Calculated properties

- FeLa2O6Sn (R-3, No. 148): HSEsol (remark: not the ground state) net spin moment 0.40 μB per atom
- Ga3Ge2Y3Zn (P-62m, No. 189), (10-10) facet, d_slab = 18.3 Å: HISS (remark: doubtful: it includes the strain energy of another functional's geometry) surface energy γ 1.04 J/m²
- NZnZr2 (R-3m, No. 166), Sn substitutional on Zr (Sn_Zr), on 1 of 14 sublattice sites: r²SCAN substitutional energy 1.79 eV
- AsCdGeP (Cc, No. 9), (010) facet, d_slab = 16.5 Å: PBEsol+D3(BJ) EA 4.38 eV
- MgMoO6Te, vanadium substitutional on Mo in a sheet, on 1 of 4 sublattice sites: HSE (remark: doubtful) IP 8.23 eV
- AsS3Sc4 (I4/mmm, No. 139), (100) facet, d_slab = 13.1 Å: GGA-PBEsol (remark: doubtful) DOS near EF (about ±0.2 eV) 0.555 states/eV per atom
- BPd4Pt2Y2 (I4/mmm, No. 139): GGA-PBEsol E_f -0.93 eV atom⁻¹
- Br2Fr5I3 (C2/m, No. 12), (110) facet, d_slab = 10.1 Å: GGA-PBEsol surface energy γ 0.18 J/m²
- Co2PtSi2, thin (100)-oriented layer, thickness: approx. 13 Å, indexing: ordered cell: rev-vdW-DF2 vacuum work function 5.09 eV
- CoH3Sc (Cmcm, No. 63): PBEsol+DMFT largest persistent d-electron local moment in the paramagnet 0.229 μB, maximum equal-time d-shell moment 1.368 μB
- Au2BiIn2Sn (R3m, No. 160), neutral antisite In on the Au sublattice (In_Au) (next to 1 Bi, 6 In and 1 Sn), supercell size: 24 atoms: r²SCAN avg. 1NN radial relaxation around the defect (+ outward, − inward) 0.109 angstrom, largest displacement magnitude among host-lattice atoms 0.129 angstrom
- CmSe2 (P4/nmm): r²SCAN (remark: doubtful) spin polarisation in the vicinity of the Fermi level 0.46 %
- La4ScY4 (I4/mmm, No. 139), (001) facet, d_slab = 5.1 Å: MACE-MPA-0 (machine-learned potential) surface energy γ 0.75 J/m²
- YCu4 (I4/mmm), (001) surface, 6.7 Å film: HSE computed bandgap energy 0.00 eV
- Ag7Au4Sb (C2/m, No. 12), (110) facet, d_slab = 11.2 Å: DFT-LDA DOS near EF (about ±0.2 eV) 0.262 states/eV per atom
- Cd3Mg2Te5 (C2, No. 5), (100) facet, d_slab = 15.3 Å: GGA-PBEsol surface energy γ 0.54 J/m²
- BaIrNiSi2 (I-4m2, No. 119), (100) facet, d_slab = 6.0 Å: MACE-MPA-0 (machine-learned potential) surface energy γ 1.03 J/m²
- Co2Ge (P4/nmm, No. 129): r²SCAN DOS near EF (about ±0.4 eV) 0.767 states/eV per atom, spin polarisation in the vicinity of the Fermi level -47.61 %, highest spin moment of any atom 1.436 μB
- MoPtSe8VW (P2, No. 3): MN15-L DOS near EF (about ±0.4 eV) 0.403 states/eV per atom
- KLaS2 (R-3m), (11-20) surface, 12.7 Å film: GGA-PBEsol EA 2.10 eV
- N2Zr3 (R-3c, No. 167): GGA-PBEsol computed bandgap energy 0.00 eV
- HfZrSSe3 (Cm): rev-vdW-DF2 V/N 24.6 Å³/atom
- Cu2GaNiSc4 (R-3m, No. 166), (11-20) facet, d_slab = 4.5 Å: r²SCAN average nearest-neighbor distance 2.582 angstrom, z_max − z_min of the slab's atomic positions 2.582 angstrom, minimum distance between any two atoms 2.473 angstrom
- GeRh4Sb3Sr2 (P-4m2, No. 115), neutral Rh monovacancy (V_Rh) (site 1 of 3), supercell size: 30 atoms: r2SCAN+SOC DOS near EF (about ±0.4 eV) 0.576 states/eV per atom
- AsMo2S2 (P2_1/m, No. 11): PET-OMAD-S (machine-learned potential) lowest zone-centre optic mode frequency (negative when imaginary) 107.7 cm^-1
- Ge4IrLa2Ni3 (P4mm, No. 99): GGA-PBEsol DOS near EF (about ±0.4 eV) 0.678 states/eV per atom
- InS2SiTe, 2D slab: HSE computed bandgap energy 2.31 eV
- PSb3Sn2Zn2 (C2, No. 5), In substitutional on Sn (In_Sn), on 1 of 8 sublattice sites: r²SCAN lattice parameter a 13.75 angstrom, length of lattice vector b 6.138 angstrom, c 6.118 angstrom, average bond length at the dopant site (4 nearest neighbors) 2.755 angstrom, lattice volume change on a per-atom basis -0.304 %
- ScSnZn (Pnma, No. 62), (100) facet, d_slab = 13.3 Å: r2SCAN+D3(BJ)-ATM DOS near EF (about ±0.2 eV) 0.506 states/eV per atom
- TiPdP, (001) film, about 11 Å thick (on the ordered crystal's own axes): SOGGA vacuum work function 3.85 eV
- MoAl, (100) film, about 8 Å thick, with Ti for the outermost Al: v2-sregTM computed bandgap energy 0.00 eV
- BeS2Zn (Cm, No. 8), (11-20) facet, d_slab = 3.6 Å: HSE surface energy γ 0.32 J/m²